Relaxed structures from a DFT study of an adatom of Ti on free-standing monolayer WS2 (2H) under 2% biaxial compression

They can include metastable forms and reference structures, such as a clean host or a free molecule. Learned potentials proposed many of the starting structures, and made any amorphous part.

A slab (S72TiW36, charge +2, net moment 2 μB), relaxed in r2SCAN+rVV10:
109
Lattice="18.6395 0 0 -9.3197 16.1423 0 0 0 19" pbc="T T F"
S 6.211 1.795 7.134
S 9.321 1.795 7.124
S 12.431 1.796 7.135
S -1.555 4.476 7.148
S 1.556 4.476 7.148
S 4.66 4.48 7.134
S 7.767 4.483 7.123
S 10.874 4.483 7.123
S 13.98 4.48 7.135
S -3.108 7.171 7.127
S 0 7.166 7.131
S 3.108 7.171 7.127
S 6.215 7.172 7.124
S 9.32 7.173 7.123
S 12.425 7.173 7.125
S -4.663 9.865 7.127
S -1.555 9.864 7.123
S 1.556 9.864 7.123
S 4.664 9.865 7.127
S 7.77 9.865 7.134
S 10.869 9.865 7.134
S -6.22 12.556 7.147
S -3.113 12.559 7.131
S 0.001 12.557 7.123
S 3.115 12.56 7.131
S 6.222 12.557 7.147
S -1.554 15.248 7.127
S 1.557 15.249 7.127
S -4.665 15.251 7.147
S 4.668 15.252 7.147
S 0.001 1.793 7.179
S 3.107 1.793 7.152
S 15.535 1.793 7.153
S 9.32 12.554 7.152
S -7.766 15.245 7.178
S 7.769 15.246 7.178
W 3.124 0.013 8.75
W 6.221 0.003 8.722
W 9.321 0.002 8.711
W 12.421 0.003 8.722
W 15.519 0.013 8.75
W 4.668 2.694 8.731
W 7.771 2.693 8.713
W 10.872 2.693 8.713
W 13.974 2.695 8.731
W 0 5.38 8.729
W 3.113 5.385 8.722
W 6.218 5.381 8.713
W 9.32 5.38 8.709
W 12.423 5.381 8.713
W 15.527 5.385 8.722
W -1.554 8.071 8.712
W 1.555 8.071 8.711
W 4.662 8.069 8.711
W 7.767 8.066 8.713
W 10.872 8.066 8.713
W 13.977 8.07 8.712
W -3.107 10.76 8.712
W 0.001 10.762 8.707
W 3.108 10.761 8.711
W 6.213 10.754 8.722
W 9.319 10.752 8.731
W 12.427 10.753 8.722
W 7.771 13.431 8.749
W 10.87 13.43 8.749
W -4.66 13.451 8.728
W -1.552 13.453 8.711
W 1.554 13.453 8.711
W 4.662 13.452 8.728
W 0.001 0 8.754
W 1.574 2.697 8.75
W 17.068 2.697 8.75
S 0.001 1.843 10.334
S 3.132 1.807 10.335
S 6.23 1.797 10.308
S 9.321 1.795 10.298
S 12.412 1.797 10.308
S 15.51 1.807 10.335
S -1.564 4.51 10.319
S 1.564 4.51 10.318
S 4.671 4.495 10.307
S 7.771 4.485 10.298
S 10.869 4.486 10.298
S 13.969 4.496 10.308
S -3.109 7.183 10.301
S 0 7.184 10.302
S 3.109 7.183 10.3
S 6.214 7.173 10.298
S 9.319 7.168 10.298
S 12.425 7.173 10.298
S 7.761 9.848 10.308
S 10.877 9.848 10.308
S -4.654 9.858 10.301
S -1.551 9.866 10.295
S 1.552 9.866 10.295
S 4.654 9.858 10.3
S -6.195 12.532 10.318
S 6.197 12.533 10.318
S 9.32 12.527 10.334
S -3.098 12.551 10.301
S 0.001 12.553 10.295
S 3.1 12.551 10.301
S -7.722 15.22 10.331
S -4.631 15.241 10.318
S -1.544 15.243 10.3
S 1.546 15.244 10.3
S 4.634 15.242 10.318
S 7.724 15.219 10.332
Ti 0.001 -0.002 11.877

A slab (S72TiW36, net moment 4 μB), relaxed in r2SCAN+rVV10:
109
Lattice="18.6395 0 0 -9.3197 16.1423 0 0 0 19" pbc="T T F"
S 3.109 1.794 7.122
S 6.214 1.795 7.116
S 9.324 1.794 7.114
S 12.434 1.795 7.126
S 15.539 1.79 7.144
S -1.553 4.464 7.144
S 1.552 4.475 7.127
S 4.663 4.483 7.115
S 7.771 4.485 7.112
S 10.878 4.484 7.118
S 13.983 4.477 7.132
S -3.107 7.168 7.126
S -0.003 7.164 7.124
S 3.105 7.172 7.115
S 6.216 7.176 7.113
S 9.323 7.176 7.118
S 12.428 7.174 7.123
S -4.665 9.866 7.126
S -1.558 9.862 7.12
S 1.551 9.863 7.116
S 4.662 9.866 7.117
S 7.773 9.869 7.125
S 10.87 9.869 7.13
S -6.229 12.564 7.144
S -3.117 12.557 7.125
S -0.003 12.554 7.116
S 3.111 12.557 7.121
S 6.221 12.56 7.133
S 9.321 12.56 7.142
S -4.669 15.248 7.129
S -1.555 15.245 7.116
S 1.556 15.246 7.118
S 4.67 15.249 7.135
S 0 1.767 7.169
S -7.79 15.258 7.169
S 7.779 15.251 7.167
W 3.113 0.021 8.718
W 6.217 0.003 8.704
W 9.319 0 8.7
W 12.421 0.001 8.71
W 15.528 0.002 8.738
W 1.575 2.687 8.717
W 4.667 2.694 8.705
W 7.771 2.692 8.698
W 10.873 2.691 8.704
W 13.978 2.688 8.722
W 17.08 2.677 8.743
W 0.002 5.375 8.717
W 3.112 5.382 8.703
W 6.218 5.382 8.698
W 9.321 5.381 8.701
W 12.426 5.38 8.709
W 15.531 5.38 8.717
W -4.66 8.07 8.709
W -1.554 8.069 8.708
W 1.553 8.069 8.702
W 4.66 8.069 8.699
W 7.767 8.069 8.703
W 10.873 8.069 8.708
W -3.108 10.761 8.708
W -0.002 10.76 8.701
W 3.105 10.759 8.701
W 6.212 10.756 8.708
W 9.318 10.759 8.721
W 12.425 10.759 8.716
W 7.766 13.442 8.735
W -4.664 13.456 8.718
W -1.555 13.452 8.703
W 1.551 13.45 8.702
W 4.659 13.45 8.716
W 10.857 13.45 8.741
W 9.303 16.134 8.774
S 3.127 1.806 10.312
S 6.222 1.799 10.287
S 9.318 1.793 10.286
S 12.416 1.794 10.298
S 15.52 1.795 10.331
S -1.557 4.495 10.308
S 1.567 4.493 10.298
S 4.67 4.489 10.287
S 7.769 4.485 10.284
S 10.87 4.484 10.29
S 13.974 4.487 10.301
S -3.106 7.178 10.296
S 0.003 7.176 10.293
S 3.109 7.176 10.286
S 6.213 7.172 10.285
S 9.318 7.17 10.289
S 12.426 7.173 10.295
S -4.657 9.862 10.296
S -1.552 9.865 10.291
S 1.552 9.863 10.286
S 4.655 9.858 10.287
S 7.762 9.854 10.296
S 10.873 9.857 10.3
S -6.206 12.546 10.308
S 3.099 12.55 10.29
S 6.197 12.535 10.306
S 9.314 12.541 10.33
S -3.104 12.555 10.293
S -0.002 12.553 10.286
S -1.551 15.246 10.287
S 1.546 15.243 10.288
S 4.635 15.239 10.306
S -4.646 15.252 10.298
S 0.021 1.839 10.363
S -7.722 15.24 10.359
S 7.676 15.189 10.391
Ti 9.265 16.118 11.888

A slab (S72TiW36, net moment 4 μB), relaxed in r2SCAN+rVV10:
109
Lattice="18.6395 0 0 -9.3197 16.1423 0 0 0 19" pbc="T T F"
S 10.871 4.484 7.05
S 0.002 1.778 7.077
S 3.105 1.793 7.063
S 6.209 1.796 7.058
S 9.319 1.794 7.051
S 12.428 1.795 7.053
S 15.533 1.793 7.055
S -1.552 4.478 7.062
S 1.553 4.474 7.068
S 4.659 4.48 7.06
S 7.765 4.484 7.053
S 13.979 4.482 7.053
S -3.106 7.173 7.053
S 0.001 7.168 7.058
S 3.106 7.171 7.058
S 6.212 7.173 7.055
S 9.318 7.174 7.052
S 12.425 7.175 7.051
S -4.661 9.866 7.054
S -1.553 9.864 7.054
S 1.555 9.864 7.055
S 4.662 9.865 7.058
S 7.769 9.865 7.06
S 10.868 9.866 7.057
S -6.22 12.558 7.064
S -3.111 12.558 7.057
S 0.001 12.555 7.054
S 3.112 12.557 7.058
S 6.221 12.558 7.067
S 9.319 12.555 7.063
S -7.776 15.25 7.078
S -4.666 15.249 7.065
S -1.555 15.246 7.054
S 1.555 15.245 7.053
S 4.666 15.247 7.062
S 7.779 15.25 7.076
W 6.216 0.003 8.642
W 9.321 0 8.637
W 12.424 0.003 8.64
W 15.534 0.012 8.649
W 4.661 2.69 8.649
W 7.768 2.691 8.639
W 10.872 2.692 8.636
W 13.978 2.692 8.641
W 17.076 2.683 8.649
W -0.001 5.376 8.648
W 3.109 5.38 8.646
W 6.215 5.38 8.641
W 9.319 5.38 8.637
W 12.424 5.381 8.636
W 15.529 5.381 8.64
W -4.661 8.07 8.637
W -1.553 8.07 8.639
W 1.553 8.07 8.642
W 4.66 8.07 8.642
W 7.767 8.068 8.641
W 10.872 8.068 8.638
W -3.107 10.761 8.639
W 0 10.761 8.639
W 3.107 10.761 8.642
W 6.215 10.758 8.646
W 9.32 10.759 8.648
W 12.425 10.756 8.642
W -4.663 13.453 8.648
W -1.553 13.452 8.639
W 1.554 13.452 8.64
W 4.664 13.454 8.648
W 3.105 0.011 8.656
W 1.561 2.68 8.659
W 7.778 13.449 8.658
W 10.863 13.446 8.655
W -9.316 16.139 8.671
S 6.219 1.796 10.229
S 9.321 1.794 10.223
S 12.422 1.798 10.224
S 15.524 1.798 10.243
S -1.561 4.489 10.23
S 1.557 4.489 10.235
S 4.665 4.485 10.231
S 7.769 4.484 10.224
S 10.872 4.484 10.222
S 13.974 4.486 10.224
S -3.108 7.175 10.223
S -0.001 7.175 10.227
S 3.107 7.176 10.228
S 6.214 7.173 10.227
S 9.32 7.17 10.224
S 12.426 7.173 10.223
S -4.659 9.861 10.224
S -1.553 9.865 10.224
S 1.552 9.865 10.226
S 4.658 9.863 10.227
S 7.767 9.858 10.23
S 10.873 9.857 10.228
S -6.208 12.543 10.233
S 6.209 12.547 10.235
S -3.105 12.554 10.226
S 0 12.555 10.224
S 3.106 12.555 10.227
S -4.648 15.246 10.233
S -1.55 15.245 10.224
S 1.552 15.246 10.224
S 4.652 15.249 10.23
S -0.007 1.811 10.271
S 3.114 1.797 10.252
S 9.32 12.546 10.251
S -7.729 15.222 10.279
S 7.748 15.242 10.269
Ti 9.319 16.138 11.95

A slab (S72TiW36, net moment 2 μB), relaxed in r2SCAN+rVV10:
109
Lattice="18.6395 0 0 -9.3197 16.1423 0 0 0 19" pbc="T T F"
S 6.206 1.795 7.144
S 9.318 1.794 7.133
S 12.429 1.798 7.139
S 15.535 1.791 7.149
S 4.657 4.478 7.145
S 7.764 4.484 7.133
S 10.871 4.485 7.132
S 13.977 4.48 7.138
S -3.107 7.171 7.136
S 0.001 7.163 7.141
S 3.107 7.171 7.137
S 6.214 7.174 7.136
S 9.318 7.176 7.133
S 12.424 7.175 7.133
S -4.663 9.867 7.136
S -1.553 9.864 7.133
S 1.556 9.863 7.135
S 4.663 9.867 7.136
S 7.77 9.869 7.145
S 10.868 9.869 7.143
S -3.112 12.557 7.138
S 0.001 12.555 7.132
S 3.118 12.56 7.141
S -1.556 15.246 7.136
S 1.557 15.247 7.136
S -0.008 1.766 7.19
S 3.103 1.79 7.157
S -1.553 4.471 7.154
S 1.552 4.462 7.162
S -6.224 12.564 7.153
S 6.234 12.567 7.16
S 9.319 12.555 7.157
S -4.672 15.247 7.153
S -7.784 15.257 7.195
S 4.672 15.251 7.152
S 7.792 15.269 7.196
W 6.215 -0.001 8.728
W 9.32 0.001 8.718
W 12.424 0.005 8.726
W 15.523 0.02 8.75
W 4.66 2.691 8.738
W 7.768 2.693 8.721
W 10.868 2.693 8.719
W 13.977 2.693 8.733
W 17.06 2.683 8.748
W -0.002 5.376 8.736
W 3.111 5.385 8.729
W 6.215 5.381 8.723
W 9.318 5.382 8.718
W 12.422 5.382 8.719
W 15.525 5.381 8.726
W -1.552 8.071 8.72
W 1.554 8.07 8.722
W 4.66 8.072 8.722
W 7.767 8.069 8.723
W 10.871 8.068 8.721
W 13.977 8.071 8.718
W -6.212 10.759 8.727
W -3.106 10.76 8.72
W 0.001 10.761 8.718
W 3.109 10.762 8.722
W 6.211 10.757 8.729
W 9.32 10.757 8.739
W -4.661 13.452 8.736
W -1.551 13.451 8.72
W 1.554 13.45 8.72
W 4.666 13.457 8.736
W 0.005 0.005 8.808
W 3.118 0.011 8.758
W 1.563 2.67 8.756
W 10.862 13.435 8.754
W 7.79 13.452 8.755
S 6.222 1.795 10.313
S 9.32 1.794 10.305
S 12.416 1.8 10.311
S 15.516 1.802 10.347
S -1.567 4.498 10.32
S 1.562 4.495 10.321
S 4.666 4.491 10.314
S 7.769 4.486 10.306
S 10.87 4.485 10.304
S 13.969 4.491 10.312
S -3.109 7.178 10.305
S -0.001 7.178 10.309
S 3.108 7.181 10.311
S 6.214 7.173 10.308
S 9.319 7.171 10.307
S 12.425 7.173 10.305
S -4.655 9.86 10.306
S -1.551 9.865 10.304
S 1.553 9.865 10.305
S 4.655 9.862 10.311
S 7.763 9.855 10.314
S 10.877 9.854 10.314
S -6.201 12.539 10.324
S -3.099 12.55 10.31
S 6.21 12.543 10.321
S 0.001 12.553 10.305
S 3.104 12.554 10.309
S -4.636 15.239 10.327
S -1.546 15.243 10.306
S 1.549 15.245 10.304
S 4.64 15.248 10.322
S 3.124 1.799 10.35
S -0.016 1.859 10.387
S 9.323 12.534 10.35
S -7.682 15.202 10.399
S 7.692 15.228 10.414
Ti -9.272 16.129 11.868

A slab (S72TiW36, net moment 4 μB), relaxed in r2SCAN+rVV10:
109
Lattice="18.6395 0 0 -9.3197 16.1423 0 0 0 19" pbc="T T F"
S 0.004 1.795 6.939
S 15.532 1.795 6.939
S -1.552 4.493 6.947
S -7.757 15.24 6.946
S 4.653 15.241 6.947
S 7.768 15.242 6.938
S 3.108 1.799 6.959
S 6.215 1.794 6.963
S 9.32 1.794 6.963
S 12.427 1.8 6.959
S 1.56 4.481 6.959
S 4.662 4.484 6.964
S 7.767 4.485 6.964
S 10.873 4.485 6.964
S 13.975 4.481 6.96
S -3.107 7.173 6.962
S 0.002 7.173 6.962
S 3.109 7.174 6.963
S 6.215 7.174 6.964
S 9.32 7.174 6.964
S 12.426 7.174 6.963
S -4.659 9.864 6.963
S -1.552 9.865 6.962
S 1.555 9.864 6.963
S 4.661 9.864 6.963
S 7.768 9.863 6.964
S 10.874 9.864 6.963
S -6.213 12.554 6.962
S -3.105 12.555 6.962
S 0.001 12.555 6.962
S 3.109 12.554 6.962
S 6.219 12.551 6.96
S 9.316 12.551 6.959
S -4.659 15.246 6.962
S -1.552 15.246 6.963
S 1.554 15.247 6.962
W 3.104 0.003 8.543
W 6.214 0 8.548
W 9.321 0.001 8.548
W 12.431 0.003 8.543
W -1.552 2.696 8.519
W 1.552 2.688 8.542
W 4.663 2.69 8.548
W 7.767 2.691 8.549
W 10.872 2.691 8.548
W 13.984 2.688 8.542
W 0.002 5.375 8.543
W 3.109 5.382 8.548
W 6.215 5.381 8.549
W 9.32 5.381 8.549
W 12.426 5.382 8.548
W 15.533 5.375 8.543
W -4.659 8.07 8.548
W -1.552 8.07 8.547
W 1.555 8.07 8.548
W 4.662 8.07 8.549
W 7.767 8.07 8.55
W 10.873 8.07 8.549
W -6.213 10.761 8.548
W -3.106 10.761 8.548
W 0.001 10.761 8.548
W 3.108 10.761 8.548
W 6.214 10.76 8.548
W 9.321 10.76 8.548
W -4.659 13.452 8.547
W -1.552 13.452 8.548
W 1.555 13.452 8.547
W 4.666 13.454 8.543
W 7.768 13.455 8.542
W 10.87 13.454 8.543
W -9.313 16.138 8.519
W 6.209 16.139 8.519
S -0.028 1.776 10.127
S 3.106 1.795 10.132
S 6.214 1.793 10.134
S 9.321 1.793 10.134
S 12.429 1.795 10.132
S 15.564 1.776 10.127
S -1.552 4.478 10.13
S 1.556 4.481 10.132
S 4.661 4.484 10.133
S 7.767 4.484 10.135
S 10.874 4.484 10.133
S 13.979 4.481 10.132
S -3.105 7.169 10.13
S 0 7.169 10.13
S 3.107 7.174 10.134
S 6.215 7.174 10.135
S 9.32 7.174 10.135
S 12.428 7.174 10.134
S -4.659 9.864 10.133
S -1.552 9.864 10.133
S 1.554 9.864 10.132
S 4.661 9.865 10.134
S 7.768 9.865 10.133
S 10.874 9.865 10.134
S -6.216 12.558 10.13
S -3.106 12.555 10.133
S 0.002 12.555 10.133
S 3.111 12.558 10.13
S 6.217 12.555 10.132
S 9.319 12.555 10.132
S -7.77 15.248 10.13
S -4.663 15.247 10.13
S -1.552 15.245 10.132
S 1.559 15.247 10.13
S 4.665 15.248 10.13
S 7.768 15.279 10.127
Ti 17.092 0.889 12.062

A slab (S72TiW36, charge +1, net moment 3 μB), relaxed in r2SCAN+rVV10:
109
Lattice="18.6395 0 0 -9.3197 16.1423 0 0 0 19" pbc="T T F"
S 0.001 1.776 7.142
S 3.106 1.793 7.107
S 6.21 1.795 7.092
S 9.321 1.795 7.084
S 12.431 1.795 7.093
S 15.535 1.793 7.107
S -1.553 4.474 7.105
S 1.552 4.473 7.105
S 4.659 4.479 7.093
S 7.766 4.483 7.084
S 10.874 4.483 7.084
S 13.98 4.48 7.093
S -3.107 7.171 7.087
S 0 7.166 7.091
S 3.106 7.17 7.087
S 6.214 7.173 7.084
S 9.319 7.173 7.084
S 12.425 7.173 7.085
S -4.663 9.866 7.087
S -1.554 9.864 7.084
S 1.555 9.864 7.084
S 4.662 9.865 7.087
S 7.769 9.865 7.092
S 10.869 9.866 7.092
S -6.221 12.559 7.104
S -3.113 12.559 7.09
S 0.001 12.557 7.084
S 3.114 12.559 7.09
S 6.222 12.56 7.104
S 9.32 12.555 7.106
S -4.668 15.25 7.104
S -1.555 15.247 7.086
S 1.557 15.247 7.086
S -7.781 15.253 7.141
S 4.67 15.25 7.104
S 7.782 15.253 7.141
W 0 -0.001 8.74
W 3.116 0.014 8.703
W 6.218 0.002 8.678
W 9.321 0.001 8.67
W 12.423 0.002 8.678
W 15.525 0.014 8.703
W 1.571 2.69 8.704
W 4.665 2.692 8.687
W 7.769 2.692 8.672
W 10.872 2.692 8.672
W 13.976 2.693 8.687
W 17.07 2.691 8.703
W 0 5.379 8.686
W 3.111 5.382 8.679
W 6.216 5.38 8.672
W 9.32 5.38 8.669
W 12.424 5.381 8.672
W 15.528 5.384 8.679
W -1.554 8.071 8.671
W 1.554 8.071 8.671
W 4.661 8.07 8.67
W 7.767 8.067 8.672
W 10.872 8.067 8.672
W 13.978 8.07 8.67
W -3.107 10.761 8.671
W 0 10.762 8.668
W 3.107 10.761 8.671
W 6.213 10.756 8.678
W 9.319 10.755 8.687
W 12.426 10.756 8.678
W 7.775 13.436 8.702
W 10.865 13.435 8.702
W -4.661 13.452 8.685
W -1.553 13.452 8.671
W 1.554 13.453 8.671
W 4.662 13.453 8.686
S 3.125 1.803 10.292
S 6.225 1.796 10.264
S 9.321 1.794 10.256
S 12.416 1.796 10.264
S 15.517 1.803 10.291
S 0 1.85 10.311
S -1.563 4.503 10.273
S 1.563 4.502 10.274
S 4.668 4.491 10.264
S 7.769 4.485 10.256
S 10.87 4.485 10.256
S 13.972 4.492 10.264
S -3.109 7.18 10.258
S 0 7.181 10.26
S 3.108 7.18 10.258
S 6.213 7.173 10.257
S 9.319 7.17 10.256
S 12.425 7.174 10.257
S -4.656 9.86 10.258
S -1.552 9.866 10.254
S 1.552 9.866 10.254
S 4.655 9.86 10.258
S 7.763 9.852 10.264
S 10.875 9.852 10.264
S -6.201 12.536 10.273
S 6.202 12.537 10.273
S 9.32 12.534 10.291
S -3.1 12.552 10.26
S 0.001 12.554 10.254
S 3.101 12.552 10.26
S -7.715 15.215 10.309
S -4.638 15.244 10.273
S -1.547 15.244 10.258
S 1.548 15.244 10.258
S 4.64 15.244 10.273
S 7.718 15.216 10.309
Ti -9.319 16.139 11.916

A slab (S72TiW36, charge +1, net moment 3 μB), relaxed in r2SCAN+rVV10:
109
Lattice="18.6395 0 0 -9.3197 16.1423 0 0 0 19" pbc="T T F"
S 0.015 1.802 7.003
S 3.111 1.799 7.022
S 6.215 1.796 7.024
S 9.32 1.796 7.025
S 12.425 1.8 7.024
S 15.52 1.802 7.004
S -1.553 4.501 7.003
S 1.56 4.484 7.023
S 4.662 4.485 7.026
S 7.767 4.485 7.026
S 10.872 4.485 7.027
S 13.974 4.483 7.024
S -3.109 7.177 7.021
S 0.003 7.177 7.021
S 3.109 7.174 7.024
S 6.214 7.173 7.025
S 9.319 7.173 7.026
S 12.424 7.173 7.025
S -4.66 9.863 7.022
S -1.553 9.865 7.02
S 1.555 9.864 7.022
S 4.661 9.863 7.024
S 7.766 9.862 7.025
S 10.872 9.862 7.024
S 6.217 12.55 7.022
S 9.317 12.549 7.021
S -6.211 12.551 7.019
S -3.105 12.555 7.02
S 0.001 12.555 7.02
S 3.106 12.552 7.02
S -7.751 15.236 7.001
S -4.655 15.246 7.02
S -1.552 15.247 7.022
S 1.551 15.247 7.021
S 4.647 15.237 7.003
S 7.768 15.23 7.002
W 3.107 0 8.602
W 6.215 0.001 8.607
W 9.32 0.001 8.608
W 12.428 0 8.604
W -1.552 2.706 8.569
W 1.562 2.695 8.611
W 4.663 2.691 8.611
W 7.767 2.691 8.611
W 10.872 2.691 8.612
W 13.974 2.694 8.614
W -3.106 5.381 8.604
W 0 5.381 8.603
W 3.109 5.382 8.611
W 6.214 5.381 8.612
W 9.319 5.381 8.613
W 12.425 5.382 8.613
W -4.661 8.071 8.609
W -1.553 8.072 8.606
W 1.555 8.072 8.608
W 4.661 8.07 8.61
W 7.767 8.07 8.612
W 10.872 8.07 8.611
W -6.213 10.76 8.608
W -3.106 10.761 8.606
W 0.001 10.762 8.606
W 3.107 10.761 8.608
W 6.213 10.759 8.61
W 9.32 10.758 8.61
W 7.767 13.443 8.611
W -7.765 13.451 8.602
W -4.659 13.451 8.604
W -1.552 13.452 8.606
W 1.554 13.452 8.605
W 4.661 13.452 8.602
W -9.305 16.135 8.567
W 6.202 16.135 8.568
S -0.021 1.78 10.169
S 3.112 1.791 10.194
S 6.216 1.792 10.195
S 9.318 1.792 10.196
S 12.423 1.791 10.195
S 15.559 1.779 10.171
S -1.552 4.48 10.182
S 1.554 4.489 10.194
S 4.661 4.484 10.197
S 7.766 4.484 10.198
S 10.872 4.484 10.198
S 13.98 4.489 10.196
S -3.105 7.174 10.191
S 0 7.174 10.19
S 3.107 7.177 10.195
S 6.213 7.174 10.197
S 9.32 7.174 10.198
S 12.427 7.177 10.196
S -4.659 9.866 10.193
S -1.553 9.865 10.191
S 1.553 9.866 10.192
S 4.658 9.864 10.195
S 7.767 9.863 10.197
S 10.875 9.864 10.195
S -6.212 12.556 10.189
S -3.106 12.555 10.191
S 0.001 12.555 10.191
S 3.107 12.556 10.19
S 6.21 12.552 10.193
S 9.325 12.552 10.192
S -7.769 15.247 10.181
S -4.66 15.245 10.189
S -1.553 15.244 10.192
S 1.555 15.245 10.19
S 4.666 15.247 10.181
S 7.768 15.271 10.168
Ti 17.098 0.889 11.999

A slab (S72TiW36, charge +1, net moment 1 μB), relaxed in r2SCAN+rVV10:
109
Lattice="18.6395 0 0 -9.3197 16.1423 0 0 0 19" pbc="T T F"
S 6.208 1.796 7.148
S 9.318 1.795 7.137
S 12.427 1.795 7.14
S 15.533 1.794 7.146
S 7.764 4.485 7.14
S 10.871 4.486 7.136
S 13.979 4.482 7.141
S -3.106 7.173 7.14
S 0.003 7.166 7.147
S 3.108 7.171 7.146
S 6.214 7.174 7.145
S 9.318 7.177 7.141
S 12.424 7.176 7.138
S -4.662 9.866 7.141
S -1.552 9.863 7.139
S 1.557 9.862 7.142
S 4.664 9.864 7.146
S -3.111 12.557 7.143
S 0.001 12.554 7.138
S 3.114 12.556 7.146
S -1.555 15.246 7.139
S 1.554 15.245 7.138
S -0.001 1.785 7.183
S 3.108 1.792 7.16
S -1.552 4.481 7.152
S 1.556 4.471 7.162
S 4.659 4.481 7.151
S 7.769 9.868 7.153
S 10.868 9.868 7.15
S -6.219 12.558 7.156
S 6.224 12.558 7.162
S 9.322 12.555 7.164
S -7.771 15.247 7.189
S -4.665 15.249 7.154
S 4.661 15.245 7.15
S 7.772 15.25 7.183
W 6.218 0.001 8.732
W 9.32 0.001 8.722
W 12.421 0.003 8.727
W 15.516 0.019 8.744
W 4.664 2.693 8.744
W 7.768 2.692 8.726
W 10.87 2.693 8.722
W 13.976 2.692 8.732
W 17.062 2.693 8.746
W 0 5.376 8.739
W 3.11 5.383 8.737
W 6.215 5.381 8.731
W 9.319 5.381 8.724
W 12.423 5.382 8.723
W 15.528 5.383 8.729
W -4.661 8.07 8.724
W -1.553 8.07 8.726
W 1.555 8.07 8.73
W 4.661 8.07 8.731
W 7.767 8.069 8.732
W 10.872 8.069 8.728
W -6.211 10.757 8.734
W -3.105 10.76 8.725
W 0.001 10.76 8.724
W 3.108 10.76 8.73
W 6.213 10.757 8.738
W 9.319 10.757 8.746
W -4.659 13.452 8.738
W -1.551 13.452 8.724
W 1.553 13.452 8.725
W 4.662 13.454 8.738
W -0.001 -0.001 8.769
W 3.122 0.009 8.754
W 1.571 2.68 8.752
W 7.78 13.441 8.755
W 10.874 13.436 8.759
S 3.124 1.799 10.345
S 6.225 1.795 10.319
S 9.322 1.794 10.309
S 12.416 1.797 10.312
S 15.516 1.802 10.336
S -1.566 4.499 10.323
S 1.56 4.492 10.327
S 4.667 4.491 10.323
S 7.771 4.484 10.313
S 10.871 4.484 10.308
S 13.971 4.49 10.313
S -3.109 7.178 10.311
S -0.001 7.177 10.315
S 3.108 7.179 10.319
S 6.215 7.173 10.316
S 9.321 7.17 10.314
S 12.427 7.172 10.31
S -4.654 9.859 10.313
S -1.552 9.864 10.31
S 1.552 9.865 10.313
S 4.656 9.861 10.319
S 7.763 9.855 10.324
S 10.878 9.854 10.321
S -6.196 12.536 10.329
S 6.206 12.544 10.328
S 9.322 12.539 10.347
S -3.099 12.551 10.313
S 0.001 12.554 10.309
S 3.102 12.554 10.315
S -4.635 15.241 10.327
S -1.546 15.243 10.311
S 1.548 15.245 10.31
S 4.638 15.248 10.321
S -0.025 1.828 10.356
S -7.692 15.205 10.388
S 7.719 15.248 10.35
Ti 9.309 16.139 11.864

A slab (S72TiW36, charge +2, net moment 2 μB), relaxed in HSE06:
109
Lattice="18.5744 0 0 -9.2872 16.0859 0 0 0 19" pbc="T T F"
S 3.094 1.786 7.144
S 6.188 1.788 7.122
S 9.288 1.788 7.111
S 12.387 1.788 7.122
S 15.481 1.786 7.144
S -1.549 4.458 7.137
S 1.55 4.458 7.138
S 4.643 4.463 7.122
S 7.739 4.467 7.109
S 10.836 4.468 7.109
S 13.932 4.464 7.122
S -3.097 7.145 7.114
S 0 7.14 7.119
S 3.097 7.145 7.115
S 6.193 7.148 7.111
S 9.287 7.149 7.109
S 12.382 7.148 7.111
S -4.647 9.831 7.114
S -1.549 9.829 7.11
S 1.55 9.829 7.11
S 4.648 9.831 7.114
S 7.743 9.832 7.122
S 10.832 9.833 7.122
S -6.2 12.514 7.137
S -3.103 12.515 7.119
S 0 12.513 7.11
S 3.104 12.515 7.119
S 6.201 12.514 7.137
S 9.287 12.513 7.144
S -4.651 15.198 7.137
S -1.55 15.195 7.114
S 1.551 15.195 7.114
S 4.652 15.198 7.138
S 0 1.784 7.174
S -7.742 15.193 7.174
S 7.743 15.194 7.174
W 0 -0.001 8.749
W 3.112 0.013 8.737
W 6.198 0.002 8.705
W 9.287 0.002 8.693
W 12.377 0.002 8.706
W 15.463 0.013 8.737
W 1.568 2.688 8.738
W 4.651 2.685 8.715
W 7.742 2.683 8.695
W 10.833 2.683 8.695
W 13.924 2.685 8.715
W 17.007 2.688 8.737
W 0 5.361 8.713
W 3.102 5.366 8.706
W 6.195 5.362 8.695
W 9.287 5.361 8.69
W 12.379 5.363 8.695
W 15.473 5.366 8.706
W -1.549 8.043 8.694
W 1.549 8.043 8.694
W 4.646 8.041 8.693
W 7.74 8.039 8.695
W 10.834 8.039 8.695
W 13.929 8.041 8.693
W -3.096 10.722 8.694
W 0 10.724 8.689
W 3.096 10.723 8.694
W 6.191 10.716 8.705
W 9.287 10.715 8.715
W 12.384 10.716 8.705
W -4.644 13.405 8.713
W -1.547 13.405 8.694
W 1.547 13.405 8.694
W 4.644 13.405 8.713
W 7.743 13.384 8.737
W 10.832 13.384 8.737
S 0 1.84 10.318
S 3.123 1.802 10.316
S 6.209 1.791 10.286
S 9.287 1.788 10.275
S 12.366 1.791 10.286
S 15.452 1.802 10.316
S -1.559 4.496 10.299
S 1.559 4.496 10.299
S 4.656 4.481 10.286
S 7.744 4.47 10.275
S 10.831 4.47 10.275
S 13.919 4.481 10.286
S 6.193 7.148 10.275
S 9.287 7.143 10.275
S 12.382 7.148 10.275
S -3.098 7.158 10.278
S 0 7.16 10.28
S 3.099 7.158 10.278
S -4.637 9.823 10.278
S -1.545 9.831 10.272
S 1.546 9.831 10.272
S 4.637 9.823 10.278
S 7.734 9.813 10.286
S 10.84 9.813 10.286
S -6.172 12.487 10.299
S -3.086 12.505 10.28
S 0 12.508 10.272
S 3.086 12.505 10.28
S 6.173 12.487 10.299
S 9.287 12.48 10.316
S -7.693 15.165 10.318
S -4.613 15.187 10.299
S -1.538 15.19 10.278
S 1.538 15.19 10.278
S 4.614 15.187 10.299
S 7.694 15.165 10.318
Ti 0 0 11.891
